Simulation summary

Crystal & Theory & Remark & Energy of the septet relative to the quintet [kJ/mol] \\
\hline
gaseous ReBr & r2SCAN-D4//PBE0-D3(BJ) & a ground state's spin is unsure; the program warned about an electronic state & -39.7 \\